β-N4Si3, Pd at the Si position (Pd_{Si}), charge -3, spin 1/2, about C1 symmetry, nucleus: N with 3 Si at 1.72 to 1.77 Å, 3.14 Å from the atom with the most spin / DD-PBE0 on HSE06 geometries / isotropic hyperfine parameter A_iso of ¹⁴N: 4.79 MHz / ¹⁴N dipolar HFCC A_dip (A∥ = A_iso + 2A_dip): 1.02 MHz / ¹⁴N NQCC: -2.24 MHz / spin-up minus spin-down electron count in the atom's Voronoi cell: 0.023 electrons
Si2N2O (Cmc21), N on O's site next to N on O's site, charge -1, spin 1/2, about Cs symmetry, nucleus: N with 3 Si at 1.72 to 1.73 Å, 2.76 Å from the atom with the most spin, mean of 2 alike / r2SCAN on HSE06 geometries (remark: this charge is never the stable one; in a test radical the isotropic part was over 25% off the all-electron value) / isotropic hyperfine parameter A_iso of ¹⁴N: 2.17 MHz / ¹⁴N dipolar HFCC A_dip (A∥ = A_iso + 2A_dip): 2.07 MHz
hexagonal BN, H–N complex (H_{i}–N_{B}), at the measured lattice, charge 0, spin 1/2, about Cs symmetry, nucleus: N with 1 N at 1.40 Å and 2 B at 1.44 to 1.48 Å, 1.4 Å from the atom with the most spin, mean of 2 alike / PBEsol on HSE06 geometries / isotropic hyperfine parameter A_iso of ¹⁴N: -2.26 MHz / ¹⁴N dipolar HFCC A_dip (A∥ = A_iso + 2A_dip): 3.77 MHz / ¹⁴N NQCC: 3.44 MHz / spin-up minus spin-down electron count in the atom's Voronoi cell: 0.071 electrons
wurtzite GaN, Ge–Cd complex (Ge_{Ga}–Cd_{Ga}), charge +1, spin 1/2, about C1 symmetry, nucleus: N with 3 Ga at 1.90 to 1.93 Å and 1 Cd at 2.13 Å, 3.54 Å from the atom with the most spin / HSE06 / isotropic hyperfine parameter A_iso of ¹⁴N: 2.35 MHz / ¹⁴N dipolar HFCC A_dip (A∥ = A_iso + 2A_dip): 3.80 MHz / ¹⁴N NQCC: 0.61 MHz / quadrupolar asymmetry parameter ηQ: 0.72 / spin-up minus spin-down electron count in the atom's Voronoi cell: 0.071 electrons / Ns↑ − Ns↓ in the atom's PAW sphere: 0.002 electrons
w-AlN, Ru at the Al position (Ru_{Al}), charge -1, spin 1, about C3v symmetry, nucleus: N with 3 Al at 1.86 Å and 1 Ru at 2.13 Å, 2.13 Å from the atom with the most spin / DD-PBE0 on HSE06 geometries (remark: the ground state is unsure) / isotropic hyperfine parameter A_iso of ¹⁴N: -1.63 MHz / ¹⁴N dipolar HFCC A_dip (A∥ = A_iso + 2A_dip): -0.70 MHz / ¹⁴N NQCC: 1.73 MHz / spin-up minus spin-down electron count in the atom's Voronoi cell: 0.010 electrons
monoclinic GaInO4Zn (P2/m), W–N complex (W_{In}–N_{O}), Ga and Zn ordered in rows, charge +1, spin 1/2, on the In site with 6 O at a mean 2.19 Å and the O site with 1 Ga and 3 In at a mean 2.15 Å, about Cs symmetry, nucleus: N with 1 W at 1.80 Å, 1 Ga at 2.04 Å and 2 In at 2.37 Å, part of the defect, 1.8 Å from the atom with the most spin / r2SCAN on HSE06 geometries (remark: sensitive to the k-mesh; in a test radical the isotropic part was over 25% off the all-electron value) / isotropic hyperfine parameter A_iso of ¹⁴N: -3.44 MHz / ¹⁴N dipolar HFCC A_dip (A∥ = A_iso + 2A_dip): 1.29 MHz
wurtzite OZn, Li–N complex (Li_{i}–N_{O}), charge +1, spin 1/2, about Cs symmetry, nucleus: N with 4 Zn at 1.96 to 2.18 Å, part of the defect and with the most spin / DD-PBE0 on HSE06 geometries / isotropic hyperfine parameter A_iso of ¹⁴N: 21.0 MHz / ¹⁴N dipolar HFCC A_dip (A∥ = A_iso + 2A_dip): 33.1 MHz / ¹⁴N NQCC: 5.70 MHz / spin-up minus spin-down electron count in the atom's Voronoi cell: 0.728 electrons
alpha-quartz GeO2 (P3121), N–N complex (N_{O}–N_{O}), charge -1, spin 1/2, about C1 symmetry, nucleus: N with 2 Ge at 1.75 Å, part of the defect, 2.83 Å from the atom with the most spin / r2SCAN on HSE06 geometries (remark: this charge is never the stable one; in a test radical the isotropic part was over 25% off the all-electron value) / isotropic hyperfine parameter A_iso of ¹⁴N: 49.6 MHz / ¹⁴N dipolar HFCC A_dip (A∥ = A_iso + 2A_dip): 5.18 MHz